Computed values

## KCaBr₃ (potassium calcium bromide) [R-3]
RS-DDH+SOC results
calculated E_gap: 7.34 eV

## Bi2O2Se [I4/mmm], +2% biaxial strain in the (100) plane
WC results
calculated E_gap: 0.22 eV

## Sr₂ZnPbS₄ [P2/m]
DD-r2SCANH results
calculated E_gap: 2.76 eV

## Ti₂MoZr₆N₃ [C2/m], -3% axial strain along [010] at fixed cross-section
DFT-PBEsol results
calculated E_gap: 0.00 eV